Simulation summary

We ran rev-vdW-DF2 on COOH* on Ru(0001) with C5H5 preadsorbed at 1.3 nm⁻² (A = 1.59 nm²) and found that its shortest bond from adsorbate O to surface Ru is 2.18 Å, its shortest bond from adsorbate C to surface Ru is 2.02 Å, its longest O-C bond length within the adsorbate is 1.35 Å and its O-H bond length within the adsorbate is 0.98 Å.
We ran vdW-DF2 on MoOCl4 adsorbed at the bare (110) facet of RuO2 (adsorbed as the whole molecule, 0.85 per square nanometre) (remark: at best metastable, as a reacted form is lower in r2SCAN+rVV10) and found that its shortest bond from adsorbate O to surface Ru is 2.10 Å.